Computed values

Compound  Space group  Case  Functional  Remark  Result
Ti2AlC MAX phase  -  Se(C), on 1 of 8 sublattice sites  r2SCAN+SOC  -  density of states within about 0.4 eV of the Fermi level 0.426 states/eV per atom
Y2CoZn  Fm-3m, no. 225  (110) facet, 9.6 Å thick layer  r²SCAN  -  density of states within about 0.2 eV of the Fermi level 0.930 states/eV per atom
scheelite-type CaMoO4  -  Fe(Ca), on 1 of 4 sublattice sites  GGA-PBEsol  -  substitution energy 6.6 eV
Ti4Co7Ge6  Im-3m, no. 229  -  PBEsol+DMFT  -  largest lasting moment of a d shell in the paramagnet 0.159 μB; largest instantaneous moment of a d shell 1.611 μB
Au3In4Sn2  I-4m2, no. 119  -  PET-OMat-S (machine-learned potential)  -  shear modulus (Hill average) 15.13 GPa; Young's modulus (Hill average) 40.85 GPa; elastic constant C11 66.46 GPa; elastic constant C12 34.83 GPa; elastic constant C13 35.32 GPa; elastic constant C33 63.36 GPa
Pt5Ag6  Cm, no. 8  Pd(Pt) (next to 8 Ag and 4 Pt), on 1 of 15 sublattice sites  r²SCAN  -  density of states within about 0.4 eV of the Fermi level 0.491 states/eV per atom
Sc2Cu2Si3  P2_1/m, no. 11  neutral V(Si) (6-fold site), 28-atom supercell  r2SCAN+D3(BJ)  -  density of states within about 0.4 eV of the Fermi level 0.317 states/eV per atom
CuGe  P6_3/mmc, no. 194  neutral Cu(Ge), supercell size: 32 atoms, chemical potential limit: Ge-rich  r²SCAN  -  formation energy 0.3 eV
La2Pd4Ga3Al  P-4m2, no. 115  neutral V(Ga) (4-fold site), 30-atom supercell  HSE  -  density of states within about 0.4 eV of the Fermi level 0.562 states/eV per atom
stannite-type Cu2HgSnTe4  -  Pd(Sn), on 1 of 4 sublattice sites  r2SCAN+rVV10  -  substitution energy 0.7 eV
Ru2Ni  Cmcm, no. 63  -  rVV10  doubtful: it includes the strain energy of another functional's geometry  formation energy 0.1 eV per atom
V11Fe  Immm, no. 71  (001) facet, 6.2 Å thick layer  HISS  doubtful: it includes the strain energy of another functional's geometry  surface energy 3.0 J/m²
La2Ir3Ni  R-3m  -  SevenNet-l3i5 (machine-learned potential)  -  shear modulus (Hill average) 41.89 GPa; Young's modulus (Hill average) 114.9 GPa; elastic constant C11 219.0 GPa; elastic constant C12 129.2 GPa; elastic constant C13 109.0 GPa; elastic constant C33 212.9 GPa
Sr3As2  P-3m1, no. 164  -  GGA-PBEsol  doubtful  static dielectric constant 18
NbW5Mo2  C2/m, no. 12  neutral Nb(W) (next to 2 Nb and 6 W), 24-atom simulation cell, with respect to the elemental phases  GAM  doubtful: it includes the strain energy of another functional's geometry  formation energy -0.1 eV
Pb7SnSe8  P-1, no. 2  neutral V(Pb) (site 2 of 4), 32-atom supercell  optB86b-vdW  -  calculated gap between filled and empty levels 0.196 eV